At the PW91 level, CoPtFe6 (P4/mmm) (+3% (110) biaxial strain) shows a net magnetic moment μ of 2.26 μ_B/atom. According to r²SCAN, V4RbO10 (C2/m) has a net magnetic moment μ of 0.07 μ_B/atom. According to GGA-PBEsol, a sheet of Ge2MoCrSe6 (remark: not the ground state) has a net magnetic moment μ of 0.54 μ_B/atom. At the GGA-PBE level, InCo3Si6 (R-3m) shows a net magnetic moment μ of 0.00 μ_B/atom. According to GGA-PBE, double perovskite CoIrSr2O6 (I4/m) has a net magnetic moment μ of 0.60 μ_B/atom. At the LDA (VWN) level, NiCo2Ru2 (R3m) shows a net magnetic moment μ of 0.67 μ_B/atom. At the r²SCAN level, Fe2Tl14O9 (P3) shows a net magnetic moment μ of 0.39 μ_B/atom. According to r²SCAN, Mo2NiRbO8 (P-3m1) has a net magnetic moment μ of 0.08 μ_B/atom. According to r²SCAN, VTiCa2O6 (P4/mmm) (at 4.5 GPa) (remark: doubtful) has a net magnetic moment μ of 0.10 μ_B/atom. According to GGA-PBE, AlCuAgCo (I-4m2) (-1% (001) biaxial strain) has a net magnetic moment μ of 0.00 μ_B/atom. At the optB86b-vdW+U level, Ba2MnCdO4 (P4/mmm) shows a net magnetic moment μ of 0.00 μ_B/atom. At the r²SCAN level, RuCoSnAl (P4mm) shows a net magnetic moment μ of 0.14 μ_B/atom.